Calculated properties

AsH3 adsorption complex on clean W(110), adsorbed as the whole molecule, 0.88 per square nanometre
functional: vdW-DF2
remark: at best metastable, as a reacted form is lower in r2SCAN+rVV10
d_min(As_ads-W_surf): 2.73 angstrom